Simulation summary

1. Al2BAs3 (Imm2), Se substituting for As (next to 2 Al and 2 B), 1 in 27: DFT-r2SCAN a 3.824 angstrom, length of lattice vector b 11.41 angstrom, lattice parameter c 5.433 angstrom, average distance from the impurity site to the 4 nearest atoms 2.553 angstrom, ΔV_atom/V_atom 0.695 %